Formula  Space group  Case  Theory  Remark  Result
Ta4Ru5Zn  P4/mmm  (110) surface, 6.7 Å film  DFT (LDA)  -  work function Φ 4.70 eV
tetragonal Sc3Pt2In  No. 123  -  PET-OMat-S (machine-learned potential)  -  lowest q = 0 optical phonon frequency ν_opt (minus sign if imaginary) 48.92 cm⁻¹
CaPtPdIn  F-43m  (110) surface, 4.7 Å film  DFT-HSE06  doubtful: it includes the strain energy of another functional's geometry  γ_surf 0.55 J m-2
BiNbO4  I41/a  neutral Nb vacancy, 24-atom cell  TM  -  M_tot per cell 0.998 Bohr magnetons; max. atomic spin moment ms 0.086 Bohr magnetons
monoclinic Ba6PtS5(010) slab  No. 12  6.7 Å slab  HSE12s+SOC  -  theoretical Eg (direct) 1.584 eV
tetragonal RhAg2In  No. 123  neutral Ag monovacancy (V_Ag), periodic cell with 32 atoms  DFT-r2SCAN  -  density of electronic states g(E) within roughly 0.4 eV on either side of the Fermi level 0.278 states/eV per atom
trigonal CoCu3In6(11-20) slab  No. 156  4.5 Å slab  DFT-r2SCAN  doubtful  density of electronic states g(E) within roughly 0.2 eV on either side of the Fermi level 0.540 states/eV per atom
Ta2V3Ni  R-3m  neutral V vacancy, 24-atom cell  DFT-r2SCAN  -  density of electronic states g(E) within roughly 0.4 eV on either side of the Fermi level 1.087 states/eV per atom
γ-germanium nitride  No. 227  Ti incorporated on the Ge sublattice (Ti_Ge) (6-fold site), 1 of 24 replaced  DFT-HSE06  doubtful: it includes the strain energy of another functional's geometry  substitutional energy -3.01 eV
RuAl2  Fddd  -  r2SCAN+SOC  -  theoretical E_LUMO − E_HOMO 0.163 eV
Na3BiO4  P2/c  (110) surface, 8.5 Å film  DFT-r2SCAN  doubtful: the cell's symmetry or starting geometry may have kept it from a lower structure  E_vac − E_VBM 4.36 eV
monoclinic Hf10NiPd  No. 12  -  DFT-r2SCAN  doubtful: the cell and its end members may not have kept one structure  mixing energy relative to Hf5Pd and Hf5Ni in the Cmmm structure 7.388 meV/atom